(11-20)-oriented Ca1 Sn2 Te3 surface (space group P-3m1, No. 164), slab thickness = 8.9 Å by PBEsol => ionization potential (IP) 4.46 eV
(100)-oriented anti-Ruddlesden-Popper Na4OI2 surface, slab thickness = 9.3 Å by r2SCAN+D4 => ionization potential (IP) 4.55 eV
(10-11)-oriented Ce1 Li2 N2 surface (space group P-3m1, No. 164), slab thickness = 10.7 Å by N12 => ionization potential (IP) 2.90 eV
Be1 S2 Zn1, slab cut parallel to the (010) plane, ~7 Å thick ({110} of the parent cubic lattice) by PBEsol+D3(BJ) => ionization potential (IP) 6.34 eV
(100)-oriented C2 Mg1 surface (space group P42/mnm, No. 136), slab thickness = 3.9 Å by HSE06 => ionization potential (IP) 7.58 eV
In8 S3 Se3 Te2, neutral Se_In (site 7 of 8) in a sheet, 32 atoms/cell by r²SCAN (remark: doubtful: the cell, or its vacuum, may be too small for this result) => ionization potential (IP) 5.39 eV
Ag1 P2 Sc1 Se6 (space group P-31c, No. 163), two-dimensional structure, 3-layer by TASK (remark: doubtful: the cell may not be fully relaxed) => ionization potential (IP) 5.94 eV
(010)-oriented Al1 In2 Sb3 surface (space group Imm2, No. 44), slab thickness = 20.3 Å by PBEsol => ionization potential (IP) 4.59 eV
Bi1 Fr1 Zn1, slab cut parallel to the (11-20) plane, approx. thickness 9 Å, As instead of the outermost Bi by BEEF-vdW => ionization potential (IP) 3.46 eV
Hf2 S2 Se4 Zr1, two-dimensional structure by HISS => ionization potential (IP) 6.73 eV
(010)-oriented O3 Si1 Sr1 surface (space group Pna21, No. 33), slab thickness = 22.5 Å by PBEsol => ionization potential (IP) 5.57 eV
(010)-oriented As1 Na2 Tl1 surface (space group P21/m, No. 11), slab thickness = 6.8 Å by r²SCAN => ionization potential (IP) 3.66 eV
In1 P1, slab cut parallel to the (100) plane, approx. thickness 14 Å, Sb instead of the outermost P by PBEsol => ionization potential (IP) 4.16 eV
(010)-oriented O2 Ta1 surface (space group P21/c, No. 14), slab thickness = 4.8 Å by r²SCAN => ionization potential (IP) 4.86 eV
(11-20)-oriented Ba1 I1 O6 Rh1 surface (space group P312, No. 149), slab thickness = 7.9 Å by r²SCAN => ionization potential (IP) 5.56 eV
KNa2P (space group Fm-3m), (110) surface, 12.7 Å film by vdW-DF-cx => ionization potential (IP) 3.13 eV
(100)-oriented Ca1 La2 N4 Th1 surface (space group I4/mmm, No. 139), slab thickness = 5.1 Å by r2SCAN+D4 => ionization potential (IP) 2.62 eV
(101)-oriented Rb4 S1 Se1 surface (space group P4/mmm, No. 123), slab thickness = 18.0 Å by MS0 => ionization potential (IP) 3.04 eV
(11-20)-oriented Co1 Cs1 F3 surface (space group P63/mmc, No. 194), slab thickness = 6.2 Å by r²SCAN => ionization potential (IP) 4.05 eV
Pt2 S1 Se7 Sn2 (space group Cm, No. 8), two-dimensional structure, 2-layer by HSE03 (remark: doubtful) => ionization potential (IP) 6.08 eV
(010)-oriented Li2 Nb1 O3 surface (space group C2/m, No. 12), slab thickness = 13.2 Å by PBEsol => ionization potential (IP) 3.81 eV
Ca2 I6 Mn1 (space group R-3, No. 148), two-dimensional structure, 1-layer-thick film by optB88-vdW => ionization potential (IP) 6.13 eV
Cl2 Pt1 S2 (space group C2/m, No. 12), two-dimensional structure, 4-layer by rVV10 => ionization potential (IP) 7.03 eV
InGa4P4As (space group R3m), (11-20) surface, 7.9 Å film by r2SCAN+rVV10 => ionization potential (IP) 5.50 eV
(100)-oriented Al2 B1 Ga1 N4 surface (space group I-4, No. 82), slab thickness = 4.2 Å by HSE06 => ionization potential (IP) 5.91 eV
Pt2 S1 Se3, two-dimensional structure by PBEsol => ionization potential (IP) 5.84 eV
Br1 Cr1 Se1, S_Se in a sheet, 1 out of 12 by r²SCAN => ionization potential (IP) 6.41 eV
In2 S1 Te1, Se_S in a sheet, 1 out of 9 by HSE12 (remark: doubtful) => ionization potential (IP) 6.32 eV
B2CS (space group I-42d), (110) surface, 8.8 Å film by HSE06 => ionization potential (IP) 5.50 eV
(010)-oriented Na1 O1 surface (space group Immm, No. 71), slab thickness = 9.7 Å by HSE06 => ionization potential (IP) 4.71 eV
(110)-oriented Ba1 Br2 O6 surface (space group C2/c, No. 15), slab thickness = 12.3 Å by PBEsol => ionization potential (IP) 6.74 eV
(100)-oriented Br1 F2 K3 surface (space group Immm, No. 71), slab thickness = 4.3 Å by WC => ionization potential (IP) 5.06 eV